formula & space group & case & method & remark & result \\
\hline
α-cristobalite SiO2(101) slab with single (Q3) silanols at a coverage of 4.9 nm⁻² & - & Hf atom (in C6H19HfN4; bonded to 3 N, and to 2 O of the surface) of the adsorbed product of the step O-Hf(NEtMe)3* + N2H4 → O-Hf(NEtMe)2(NHNH2)* + HNEtMe (earlier: Hf(NEtMe)4 binds at O-H and loses NEtMe as HNEtMe), coverage 0.61 per nm² & r²SCAN+rVV10 & the product may have lower forms & minimum bond distance r_min(Hf–N) 2.03 Å; max. Hf-N bond distance 2.13 Å; d_min(Hf_ads–O_surf) 1.97 Å; longest adsorbate–surface Hf–O bond 2.38 Å; height above the topmost non-hydrogen atom of the adsorbate-free surface 1.3 Å \\
monoclinic HfO2 & #14 & C in an interstitial position (C_{i}), net spin 0 μB at charge +2 and 1 μB at charge +1 & r2SCAN & - & configuration coordinate displacement ΔQ for the +2/+1 transition 2.63 amu^½ Å; max. atomic displacement, +2/+1 0.17 Å \\
β-Si3N4 & - & Al dopant on a Si site adjacent to a C dopant on a N site (Al_{Si}–C_{N}), charge 0, on the N site with 3 Si at 1.73 Å, atom: C with 1 N at 1.72 Å, 2 Si at 1.86 Å and 1 Al at 1.98 Å, part of the defect & r2SCAN & - & ground-state partial charge on carbon from Bader analysis -1.80 e \\
amorphous phase of InGaZnO4 (270 K/ps quench) & - & Zn atom (bonded to 5 O at 1.95 to 2.14 Å), defect-free, quenched sample 7 & LAK on r²SCAN geometries & such values missed their lab check; a learned potential made the glass & C_Q(⁶⁷Zn) -6.7 MHz \\
F-terminated Si(100)-(2×1) (one F per dimer atom) & - & surface F atom (bonded to Ga of the adsorbate; 1.1 Å below the adsorbate-free surface's top heavy atom) beside reacted GaEt3 (split into C4H10FGa (with F from the slab, with no bond to the surface) and C2H5 (on Si)), coverage 0.85 per nm² & r²SCAN on r²SCAN+rVV10 geometries & other products may be lower & Bader effective charge of fluorine in the ground state -0.79 e; Bader charge of F with the core hole (hole charge included) -0.05 e \\
cubic In2O3 & - & F dopant on an O site adjacent to F in an interstitial position (F_{O}–F_{i}), in its lowest form at each charge & HSEsol & the supercell may bias an open shell's anisotropy; not checked against measurements & lowest principal elastic dipole moment at charge +1 and EF = Ev (positive sign: defect expands the lattice) 5.7 eV; second-largest principal value of the elastic dipole tensor Pij at q = +1 with the Fermi level at the valence band edge (positive sign for expansion) 9.7 eV; highest principal component of the elastic dipole tensor, P_max (charge state +1, Fermi level at the valence band maximum, positive for expansion of the host) 13.8 eV \\
gas-phase reaction Si(CH3)2(N(CH3)2)2 + Si(OCH3)(OSiH3)3 → Si(CH3)2(OCH3)(N(CH3)2) + Si(OSiH3)3(N(CH3)2) & - & second reactant: a molecular model of a methoxy group; surface modeled: silica & r²SCAN-D4//ωB97X-D3(BJ) & not checked against measurements; part of the path wasn't followed, so the barrier may be higher & enthalpic barrier at 298 K from infinitely separated reactants along the singlet reaction path 72.1 kJ mol⁻¹ \\
amorphous InGaO_x (In/Ga = 1/2) & - & O atom (bonded to 2 In and 1 Ga; 3.19 Å from the defect) at an O vacancy (charge +2; the missing O was bonded to 4 In; nearest metals In at 2.0 Å, In at 2.2 Å, In at 2.5 Å, Ga at 3.2 Å and In at 3.5 Å) & LAK on r²SCAN geometries & such values missed their lab check; a learned potential made the glass; includes a lasting rearrangement of the glass & ¹⁷O C_Q 4.26 MHz \\
Pca2_1 Hf0.5Zr0.5O2:(La,Si) with 6.25% La and 3.12% Si on the cation sublattice and 1.56% charge-compensating V_O on the O sublattice & - & stress-free, one quasi-random Zr15Hf14La2SiO63 cell, uniform polarization reversal through the tetragonal structure & r²SCAN+rVV10 & includes an atom's hop to another site & transition-state cell volume normalised by the number of cation sites 34.53 Å^3; calculated electronic band gap (at the transition state) 4.34 eV \\
clean Cu(111) compared with amorphous SiO2 with an OH density of 4.1 nm⁻² & - & initial uptake of (diisopropylamino)silane after the inhibitor butanethiol (100 Pa; a layer with a one-molecule gap in each cell wherever it stays), precursor at 10 Pa & transition-state theory on r²SCAN+rVV10 (no better than guessing on published processes) & this method missed its lab check on sticking probabilities; first steps on ideal surfaces, not a film's selectivity; one patch of a glass that a learned potential made; the reference surface relaxed to a lower form; the slab has a lower form; this approach missed its lab check on selectivity; uptake on Cu(111) may be too high & log10(R_Cu(111)/R_SiO2) for uptake at 150 °C -19.7; log10(R_Cu(111)/R_SiO2) for uptake at 250 °C -16.6 \\
the gas-phase dissociative electron attachment e⁻ + W(PF3)3 → W(PF3)2 + PF3⁻ & - & - & ωB97M-V//ωB97X-D3(BJ) & not checked against measurements & thermochemical threshold at 0 K 3.09 eV \\
the gas-phase dissociative ionization e⁻ + HfH(NMe2)3 → Hf(NMe2)3 + H⁺ + 2 e⁻ & - & - & r²SCAN-D4//ωB97X-D3(BJ) & not checked against measurements & thermochemical threshold at 0 K 17.04 eV \\